DFT results

[HSE06+D3(BJ)] niobium selenide (Nb₂Se₉) (#15), neutral Se monovacancy (site 2 of 5), Se-rich environment, 44 atoms per supercell (remark: doubtful: it includes the strain energy of another functional's geometry): E_f = 1.61 eV
[r2SCAN+rVV10] Te4O9 (R-3), Mg substituting for Te (6-fold site), 1 in 8: cell parameter a = 9.394 Å, lattice parameter c = 13.93 Å, doped-site bond distance d_avg, averaged over the 6 nearest neighbours = 2.083 Å, relative change in volume per atom = -1.778 %
[SCAN] Al₂In₃PSb₄ (#8), Ga on the In site (site 2 of 3), 1 out of 9 (remark: doubtful: it includes the strain energy of another functional's geometry): substitution energy = 0.01 eV
[SevenNet-l3i5 (machine-learned potential)] RbGaP (C2/m), (010) surface, 7.9 Å film: surface energy = 0.23 J/m²
[HSE06 hybrid DFT] magnesium mercury sulfide (MgHgS₂) (#26), (010) facet, 14.0 Å thin film: ionization energy = 6.83 eV
[rev-vdW-DF2] Hf3Zr2C2N3 (Cm), B substituting for C (next to 3 Hf and 3 Zr), 1 in 6: N(E) within ~0.4 eV of EF = 0.245 states/eV per atom
[DFT (PBEsol)] Ta₃Ti₃GeSi₂ (#189): atomic volume = 15.6 Å³/atom
[HSE06 hybrid DFT] YScAl2N4 (P2/m): calculated max. energy gap near EF = 1.749 eV, calculated E_gap (HOMO-LUMO) = 1.749 eV
[HSE12] Cs2BaCd2Te4 (C2/m), (010) surface, 7.1 Å film: E_vac − E_CBM = 2.56 eV
[PET-OMAD-S (machine-learned potential)] intermetallic Ba₂Pd₃AgIn₄ (#21), Cd on the In site (site 2 of 3), 1 out of 12: substitution energy = 0.37 eV
[MACE-MPA-0 (machine-learned potential)] intermetallic CrPt₂ (#69), neutral Pt monovacancy, Cr-rich environment, 36 atoms per supercell: E_f = 1.60 eV
[r2SCAN+SOC] Sn6CuAg5 (R-3): formation energy per atom = 0.10 eV/atom